DFT results

compound & symmetry & case & functional & remark & result & experimental value \\
\hline
Fe$_5$Co$_2$ & R$\bar{3}$m & - & PBEsol+DMFT & - & largest lasting moment of a d shell in the paramagnet 2.131 μB; largest instantaneous moment of a d shell 2.517 μB & - \\
InS & Pnnm & Ge$_{In}$, 1/16 substitution & r2SCAN meta-GGA & - & lattice constant a 4.629 Å; lattice constant b 10.73 Å; lattice constant c 3.942 Å; mean distance from the doped site to its 4 nearest neighbours 2.528 Å; change in volume per atom -1.417 % & - \\
TiCo2Ge & Fm-3m & (110) surface, 6.1 Å film & SevenNet-l3i5 (machine-learned potential) & - & surface energy 1.55 J/m2 & - \\
Mg5Se4Te & I-4m2 & - & rVV10 & - & lowest optical phonon at the zone centre (negative if imaginary) 43.99 cm⁻¹ & - \\
Ba$_3$Ca$_3$AsP$_5$ & R3 & - & r2SCAN meta-GGA & - & hole mass (harmonic mean over directions) 0.733 m_e; shear modulus (Hill average) 27.67 GPa; Young's modulus (Hill average) 69.13 GPa; energy of mixing from BaCaAs2 and BaCaP2 in the P-6m2 structure 3.612 meV/atom; Poisson's ratio (Hill average) 0.249; longitudinal speed of sound in a polycrystal 4.816 km/s & - \\
Cu2CdSiS4 & Pmn21 & Zn substituting for Cu, 1 in 8 & HSE06 hybrid DFT & - & calculated widest gap near the Fermi level 2.135 eV; calculated gap between filled and empty levels 0.000 eV & undoped Cu2CdSiS4 (wurtz-stannite, Pmn21): band gap 2.45 eV (300 K, indirect) \\
Y2Pt6P & R-3m & (10-11) surface, 14.0 Å film & r2SCAN meta-GGA & - & work function 4.13 eV & - \\
CaO2 & C2/c & (010) surface, 5.3 Å film & HSE06 hybrid DFT & - & surface energy 1.42 J/m2 & - \\
ScHfAg(0 0 1) slab & Pnma & 12.1-Å-thick slab & DFT (PBEsol) & - & density of states within about 0.2 eV of the Fermi level 1.679 states/eV per atom & - \\
Nb$_6$WRh & I4/mmm & - & EV93 & - & density of states within about 0.2 eV of the Fermi level 0.737 states/eV per atom & - \\
BaCa$_2$Au$_2$(1 0 0) slab & I4/mmm & 4.8-Å-thick slab & DFT (PBEsol) & - & surface energy 0.48 J/m2 & - \\
HgZn4Te5 & Imm2 & - & DFT-LDA & - & hole mass (harmonic mean over directions) 0.135 m_e & - \\
FeTeO$_3$F(0 0 1) slab & P2$_1$/c & 12.3-Å-thick slab & HSE12s & not the ground state & largest spin moment on one atom 4.205 μB & - \\
CsZnInCl$_6$ & P312 & - & r2SCAN+SOC & doubtful: it includes the strain energy of another functional's geometry & formation energy -1.61 eV/atom & - \\
KNaO & Cmmm & - & HSE06 hybrid DFT & - & volume 20.8 Å³/atom & - \\
Sr$_2$FeNiO$_6$ & Fm$\bar{3}$m & neutral V$_{Fe}$, periodic cell with 40 atoms & DFT (PBEsol) & - & density of states within about 0.4 eV of the Fermi level 0.637 states/eV per atom; spin polarisation near the Fermi level -40.35 %; largest spin moment on one atom 2.410 μB & - \\
MgCd$_2$SSe$_2$(0 1 0) slab & Cmc2$_1$ & 7.3-Å-thick slab & TASK & - & electron affinity 2.91 eV & - \\
Ca$_2$SiO$_4$(0 0 1) slab & C2/c & 8.9-Å-thick slab & r2SCAN+D3(BJ) & - & calculated smallest direct gap 4.657 eV & - \\
Cd2Mn3O8 & C2/m & (110) surface, 5.0 Å film & HISS & not the ground state & largest spin moment on one atom 2.848 μB & - \\
IrCo$_5$Ni(1 0 0) slab & I4mm & 6.3-Å-thick slab & MACE-MPA-0 (machine-learned potential) & - & surface energy 2.45 J/m2 & - \\
Ag5InF8 & I-4 & neutral F interstitial, 28-atom cell, from the pure elements & DFT (PBEsol) & - & formation energy -0.84 eV & - \\
V$_2$Ni$_3$(1 1 0) slab & Cmcm & 8.3-Å-thick slab & DFT-LDA & - & density of states within about 0.2 eV of the Fermi level 1.297 states/eV per atom; spin polarisation near the Fermi level 14.47 %; largest spin moment on one atom 0.791 μB & - \\
Ba$_2$CrO$_3$F(1 0 0) slab & P4/nmm & 7.9-Å-thick slab & r2SCAN+rVV10 & doubtful: it includes the strain energy of another functional's geometry & surface energy 1.07 J/m2 & - \\
Y2BiO2 & I4/mmm & Pd substituting for Bi, 1 in 5 & HSE06 hybrid DFT & - & substitution energy 0.61 eV & - \\
LiCNS & Pnma & - & N12-SX & - & calculated smallest direct gap 5.197 eV & - \\
CaPb$_2$O$_2$Cl$_2$ & - & neutral V$_{O}$ in a sheet, periodic cell with 35 atoms & HSE06 hybrid DFT & - & calculated widest gap near the Fermi level 2.063 eV; calculated gap between filled and empty levels 2.063 eV & - \\
NiCuAl$_2$(1 1 0) slab & Fm$\bar{3}$m & 4.1-Å-thick slab & r2SCAN meta-GGA & - & surface energy 1.46 J/m2 & - \\
Y$_4$ScAlO$_9$ & P2$_1$/c & - & r2SCAN meta-GGA & - & volume 14.1 Å³/atom & - \\
Zr6IrSn2 & P-62m & Bi substituting for Sn, 1 in 6 & r2SCAN meta-GGA & - & substitution energy 0.28 eV & - \\
CrSeI & P2$_1$/m & Sb$_{Se}$, 1/8 substitution & HSE06 hybrid DFT & doubtful: it includes the strain energy of another functional's geometry & substitution energy 2.48 eV & - \\
Ni$_2$AuSn$_4$ & R$\bar{3}$m & Li$_{Au}$, 1/4 substitution & PET-OMat-S (machine-learned potential) & - & substitution energy 0.01 eV & - \\
Ba$_2$Rh & P$\bar{3}$m1 & - & PET-MAD-S 1.6 (machine-learned potential) & - & shear modulus (Hill average) 7.24 GPa; Young's modulus (Hill average) 18.08 GPa; elastic constant C11 32.90 GPa; elastic constant C12 12.75 GPa; elastic constant C13 6.88 GPa; elastic constant C33 10.32 GPa & - \\